Simulation summary

ordered In0.25Ga0.375Al0.375Sb (space group P1, no. 1), neutral In vacancy (V(In)) (site 1 of 2), 32-atom supercell, elemental reference states; MACE-MPA-0 (machine-learned potential); energy of formation 1.47 eV